Computed values

hydroxylated (0001) surface of α-Al₂O₃ with a bridging OH density of 15.3 nm⁻², etch step *Al + *OH + HF(g) + HF(g) → *Al-F + HF(g) + H2O(g) (HF turning OH into H2O, with a second HF as the proton's relay), in-plane supercell area: 1.37 nm2 / rev-vdW-DF2//r2SCAN+rVV10 (remark: not checked against measurements) / reaction energy from the separated reactants to the separated products, at the best site found: -0.70 eV
thermal ALD of MoSi2 on Mo/Si-terminated tetragonal MoSi2(110) from MoI4, then SiH3CH3, doses: 10 Pa for 2 s then 100 Pa for 10 s, with 5 s purges / a mean-field microkinetic model on optB88-vdW//rev-vdW-DF2 (worse than guessing on published processes) (remark: this model missed its lab check; growth from the precursor alone may be false; saturation is unsure, as dense layers rebuild the surface; no growth of MoSi2, with solid C favoured; that may be false, as this functional puts deposition too far uphill) / net GPC (Mo, 400 °C): 0.00 atoms/nm² / net GPC (Si, 400 °C): 0.00 atoms/nm²
Si–H bond cleavage in Si(SiH₃)₃-H (Si cluster model) by H2O in aqueous solution, 2 additional explicit water molecules, pure water, direct pathway without an adduct / B3LYP-D4/C-PCM (remark: this method missed its lab check) / ΔG at 25 °C from the lower to the upper of the two points defining the ωB97M-V barrier: 166.4 kJ/mol
amorphous In-Ga-Zn oxide (In:Ga:Zn = 3:1:2), O atom (neighbours Ga at 1.88 Å (which has 4 O), In at 2.08 Å (5 O), Zn at 2.16 Å (4 O), In at 2.28 Å (6 O); 2.06 Å from the defect) at an O vacancy (charge +2; the missing O was bonded to 1 In, 1 Ga and 1 Zn; nearest metals Zn at 1.8 Å, Ga at 2.0 Å, In at 2.6 Å, In at 3.3 Å and In at 3.4 Å), 1 eV broadening, energy scale calibrated to ZnO's measured peak / r2SCAN with a full core hole (remark: such values missed their lab check; a learned potential made the glass; the structure isn't a minimum in HSE06) / O K-edge XANES onset energy at σ = 0.25 Mb: 532.01 eV / center of mass of the O K-edge XAS spectrum between 528 and 548 eV: 538.56 eV / location of the 1st of 3 maxima in the O K-edge absorption cross-section: 533.8 eV / O K-edge NEXAFS peak energy (2nd peak out of 3): 537.1 eV / oxygen K-edge NEXAFS peak position (3rd peak out of 3): 539.5 eV